## Pb₃Se₄Sn (C2/m), at 1 GPa
PBE0 results
computed lowest direct band-gap energy E_dir: 0.885 eV

## As₄Y₃Zr (Cmmm)
HSE06 results
computed energy band gap: 0.00 eV

## AsSc₄SnTe₂ (P2/m)
r2SCAN+rVV10 results
volume per atom: 24.0 A^3/atom

## AlCo₅MoPt (Amm2)
SOGGA results
net spin moment: 0.44 μB per atom

## NaSrPbNbO6 (F-43m)
HSE06 results
formation energy per atom: -2.15 eV atom⁻¹

## O₇P₄Se (P1̄), at 4 GPa
r2SCAN+D3(BJ) results
remark: doubtful
mh* (harmonic average over directions): 2.830 m_0

## CoCuRuTa (Pmmm)
SOGGA results
net spin moment: 0.15 μB per atom

## C7H10Se5 (P1)
HSE06 results
computed energy band gap: 2.36 eV

## AgGaOS (P1), P1 order with 60% unlike pairs
evGW@r2SCAN results
remark: doubtful: a label or description may not fit the structure that was computed
median photon energy of the optical transitions: 7.816 eV

## C₂Ge₃Si₅ (R3m), +6.75% shear strain between [11-20] and [1-100]
MACE-MPA-0 (machine-learned potential) results
energy difference ΔE with respect to the unstrained lattice: 5.602 meV/atom
shearing stress (τ): 1.595 GPa

## Mg3Zn3S2Se4 (P3m1)
PBEsol results
lowest Γ-point phonon frequency excluding acoustic modes (imaginary reported as negative): 32.82 cm^-1
ε∞ (isotropic average): 5.651
mean long-wavelength refractive index: 2.377

## anti-CdI2-type CTa₂, +3% biaxial strain in the (11-20) plane, other dimensions held
PET-OMat-S (machine-learned potential) results
energy difference ΔE with respect to the unstrained lattice: 41.27 meV/atom
half-trace of the in-plane stress tensor (compression negative): 14.78 GPa

## BrN₃O₃Ru (P6₃mc), on the lattice of FeN3O3Br
HISS results
remark: doubtful
mh* (harmonic average over directions): 2.138 m_0

## Ag₇Pt₃ (C2/m)
v2-sregTM results
electronic density of states near the Fermi level (within about 0.2 eV): 0.357 states/eV per atom

## CoGe₂ (P4₂/mnm), +2% biaxial strain in the (001) plane
r²SCAN results
lattice parameter a: 5.751 Å
lattice parameter c: 3.053 Å
density ρ: 6.717 g/cm³
mean distance to the closest neighbouring atom: 2.312 Å
shortest Ge–X distance (X in the first shell): 2.312 Å
maximum distance from Ge to its first-shell neighbors: 2.325 Å
experiment: unstrained CoGe2 (face-centered orthorhombic): density 7.5 g/cm³

## Se₄TaTe₂Zr₂ (P3m1)
SCAN+rVV10 results
electronic density of states near the Fermi level (within about 0.2 eV): 0.513 states/eV per atom

## zinc-blende InP (F-43m)
PBEsol results
CBM effective mass: 0.05 m_0
experiment: electron mass 0.077 m_e (zincblende, 300 K)

## RhCo3Al4 (P4/mmm), +2.25% uniaxial strain along [001]
r²SCAN results
lattice parameter a: 2.849 Å
lattice parameter c: 11.69 Å
density ρ: 6.780 g/cm³
mean distance to the closest neighbouring atom: 2.476 Å
shortest Rh–X distance (X in the first shell): 2.560 Å
maximum distance from Rh to its first-shell neighbors: 2.992 Å

## As₃InS₆ (Cmc2₁)
PET-MAD-S 1.6 (machine-learned potential) results
remark: without LO-TO splitting
highest Γ-point phonon frequency: 385 cm^-1

## zinc blende GaN (F4̄3m), -0.8% uniaxial strain along [110]
HSE06@PBE results
computed lowest direct band-gap energy E_dir: 3.010 eV
experiment: unstrained GaN (zincblende, F-43m): band gap 3.3 eV (0 K)

## AlPd₁₂TiV₂ (I4/mmm)
PBEsol+SOC results
electronic density of states near the Fermi level (within about 0.4 eV): 0.700 states/eV per atom
largest local magnetic moment (spin contribution): 0.911 μ_B
maximum on-site orbital magnetic moment (absolute value): 0.013 μ_B

## AgMg₅Rh (P4/mmm)
HSE06 results
volume per atom: 19.8 A^3/atom

## BeMg₃S₂Se₂ (R3m), -0.75% biaxial strain in the (10-10) plane
PET-OMAD-S (machine-learned potential) results
energy difference ΔE with respect to the unstrained lattice: 0.626 meV/atom
half-trace of the in-plane stress tensor (compression negative): -0.636 GPa

## AlN₂Zr₇ (Fm3̄m)
revTPSS results
electronic density of states near the Fermi level (within about 0.2 eV): 0.876 states/eV per atom